DFT results

harmonic transition-state theory on r²SCAN+rVV10//rev-vdW-DF2 predicts that decomposition of adsorbed CNH to adsorbed NH and adsorbed atomic carbon on Si-terminated NiSi<sub>2</sub>(111) (remark: the same calculation in rev-vdW-DF2 missed its lab check on barriers; the surface itself rearranges) has a decadic logarithm of the forward rate coefficient in s⁻¹ at 200 °C of -6.9, a decadic logarithm of the forward rate coefficient in s⁻¹ at 300 °C of -3.4 and a decadic logarithm of the forward rate coefficient in s⁻¹ at 400 °C of -1.0.